DFT results

With r²SCAN, we obtain for Cu migration by the vacancy mechanism in TiN [Fm-3m] (on Ti's site, paired with a vacancy of Ti) (remark: this method missed its lab check) an E_a for diffusion at constant c_v of 2.94 eV.
Calculations on nickel diffusion via vacancies in titanium(IV) carbide (TiC) [Fm-3m] (substitutional on the C site, paired with V_C) with RPBE on r2SCAN geometries (remark: the same calculation in r2SCAN missed its lab check) yield an E_a for diffusion at constant c_v of 1.92 eV.
Calculations on Ru migration by the vacancy mechanism in MoP [P-6m2] (on P's site, paired with a vacancy of P) with RPBE on r2SCAN geometries (remark: the same calculation in r2SCAN missed its lab check; an upper bound; a lower path may be missing) yield an E_a for diffusion at constant c_v of 0.97 eV.
Calculations on tin diffusion via vacancies in titanium disilicide (TiSi2) [Fddd] (replacing silicon, with a silicon-site vacancy as its partner, axes labelled in order of increasing length a, b, c) with RPBE on r2SCAN geometries (remark: the same calculation in r2SCAN missed its lab check) yield an E_a for diffusion at constant c_v of 0.47 eV.
Calculations on silicon diffusion via vacancies in hafnium(III) nitride (HfN) [Fm-3m] (substitutional on the N site, paired with V_N) with PBEsol on r2SCAN geometries (remark: the same calculation in r2SCAN missed its lab check) yield an E_a for diffusion at constant c_v of 3.40 eV.
With PBEsol on r2SCAN geometries, we obtain for manganese diffusion via vacancies in tantalum(IV) carbide (TaC) [Fm-3m] (substitutional on the C site, paired with V_C) (remark: the same calculation in r2SCAN missed its lab check) an E_a for diffusion at constant c_v of 2.00 eV.
Calculations on gold diffusion via vacancies in moly disilicide (MoSi2) [I4/mmm] (substitutional on the Mo site, paired with V_Mo) with PBEsol on r2SCAN geometries (remark: the same calculation in r2SCAN missed its lab check; may not be converged with the cell's size; an upper bound) yield an E_a for diffusion at constant c_v of 5.83 eV.
Calculations on gold diffusion via vacancies in tantalum disilicide (TaSi2) [P6222] (substitutional on the Si site, paired with V_Si) with optB86b-vdW on r2SCAN geometries (remark: the same calculation in r2SCAN missed its lab check) yield an E_a for diffusion at constant c_v of 0.81 eV.
Calculations on W migration by the vacancy mechanism in RuTi [Pm-3m] (on Ru's site, paired with a vacancy of Ru) with PBEsol on r2SCAN geometries (remark: the same calculation in r2SCAN missed its lab check; an upper bound) yield an E_a for diffusion at constant c_v of 4.28 eV.
With RPBE on r2SCAN geometries, we obtain for ruthenium diffusion via vacancies in Ti2AlN [P63/mmc] (substitutional on the Al site, paired with V_Al) (remark: the same calculation in r2SCAN missed its lab check) an E_a for diffusion at constant c_v of 0.78 eV.
Calculations on platinum diffusion via vacancies in tungsten silicide (WSi2) [I4/mmm] (substitutional on the Si site, paired with V_Si) with RPBE on r2SCAN geometries (remark: the same calculation in r2SCAN missed its lab check; may not be converged with the cell's size) yield an E_a for diffusion at constant c_v of 0.62 eV.
Calculations on cobalt diffusion via vacancies in scandium trialuminide (Al3Sc) [Pm-3m] (substitutional on the Al site, paired with V_Al) with RPBE on r2SCAN geometries (remark: the same calculation in r2SCAN missed its lab check) yield an E_a for diffusion at constant c_v of 1.38 eV.
Calculations on Co migration by the vacancy mechanism in WC [P-6m2] (on W's site, paired with a vacancy of W) with optB86b-vdW on r2SCAN geometries (remark: the same calculation in r2SCAN missed its lab check) yield an E_a for diffusion at constant c_v of 3.15 eV.
With optB86b-vdW on r2SCAN geometries, we obtain for cobalt diffusion via vacancies in titanium trialuminide (TiAl3) [I4/mmm] (substitutional on the Al site, paired with V_Al) (remark: the same calculation in r2SCAN missed its lab check) an E_a for diffusion at constant c_v of 0.87 eV.
With PBEsol on r2SCAN geometries, we obtain for silicon diffusion via vacancies in zirconium(III) nitride (ZrN) [Fm-3m] (substitutional on the N site, paired with V_N) (remark: the same calculation in r2SCAN missed its lab check) an E_a for diffusion at constant c_v of 3.27 eV.
With PBEsol on r2SCAN geometries, we obtain for cobalt diffusion via vacancies in pentatitanium trisilicide (Ti5Si3) [P63/mcm] (substitutional on the Ti site, paired with V_Ti) (remark: the same calculation in r2SCAN missed its lab check) an E_a for diffusion at constant c_v of 2.54 eV.
With r²SCAN, we obtain for Cu migration by the vacancy mechanism in TaN [P-6m2] (on N's site, paired with a vacancy of N) (remark: this method missed its lab check; may not be converged with the cell's size) an E_a for diffusion at constant c_v of 2.53 eV.
With RPBE on r2SCAN geometries, we obtain for Mo migration by the vacancy mechanism in NiAl [Pm-3m] (on Ni's site, paired with a vacancy of Ni) (remark: the same calculation in r2SCAN missed its lab check; an upper bound) an E_a for diffusion at constant c_v of 2.32 eV.
With optB86b-vdW on r2SCAN geometries, we obtain for aluminum diffusion via vacancies in molybdenum mononitride (MoN) [Pnma] (Mo-site substitution plus Mo vacancy, b < c < a cell convention) (remark: the same calculation in r2SCAN missed its lab check; the perfect host can distort, which makes this less sure; a structure wasn't relaxed in its final electronic state) an E_a for diffusion at constant c_v of 2.55 eV.
Calculations on rhodium diffusion via vacancies in copper dialuminide (CuAl2) [I4/mcm] (substitutional on the Al site, paired with V_Al) with optB86b-vdW on r2SCAN geometries (remark: the same calculation in r2SCAN missed its lab check) yield an E_a for diffusion at constant c_v of 0.67 eV.
Calculations on tungsten diffusion via vacancies in tantalum heminitride (Ta2N) [P-31m] (substitutional on the Ta site, paired with V_Ta) with RPBE on r2SCAN geometries (remark: the same calculation in r2SCAN missed its lab check) yield an E_a for diffusion at constant c_v of 3.30 eV.